## Li2SeO4·H2O [P21]
r2SCAN results
electron DOS effective mass: 0.71 mₑ
300 K effective density of conduction-band states NC: 1.5e+19 cm^-3
gap to the next-higher conduction band: 0.97 eV
hole effective mass: 23 mₑ
hole density-of-states effective mass: 22 mₑ
NV (300 K): 2.7e+21 cm^-3